At the PBEsol on HSE06 geometries level, a Si vacancy (charge -2; spin moment 2 μB; 3.8 Å into the 4H-SiC from the interface; nearest its centre are C at 2.0 Å, C at 2.1 Å and C at 2.1 Å) in a stack of 4H-SiC(11-20) with an overlayer of SiO2 (remark: atoms' shifts narrowly missed their lab check; one small model of the interface) shows a C 1s ΔBE due to the defect (initial state, single atom, r = 2.0 Å from the defect centre) of -1.59 eV, a defect-induced initial-state C 1s binding-energy shift for one atom 2.1 Å from the defect center (3rd highest value among 3 site types at that distance) of -2.17 eV, a defect-induced C 1s core-level binding energy shift (initial-state approximation, single atom at 2.1 Å from the defect centre, 2nd highest in value of 3 groups there) of -0.87 eV, a defect-induced ΔEB(C 1s) (initial state, one atom 2.1 Å from the defect center, highest of 3 distinct values there) of -0.78 eV, a ground-state (initial-state) Si 2p binding-energy shift due to the defect, averaged over 2 atoms 3.0 Å from the defect's centre, 3rd highest in value of the 3 sorts at that distance of -1.19 eV and a defect-induced Si 2p core-level binding energy shift (initial-state approximation, single atom at 3.0 Å from the defect centre, 2nd highest in value of 3 groups there) of -0.98 eV.